[r2SCAN+rVV10] SnO (Pmn21), sheet, 2 layers: electron effective mass = 0.43 m_e
[PET-OMat-S (machine-learned potential)] wurtzite MgSe(11-20) surface, 6.3 Å thick film: E_surf = 0.43 J/m2
[LDA] Li4NI (#166), neutral lithium vacancy (6-fold site), supercell of 24 atoms (remark: doubtful): total magnetic moment per cell = 1 μB
[PBE] Pd4S (#114): electronic density of states near the Fermi level (within about 0.2 eV) = 0.552 states/eV per atom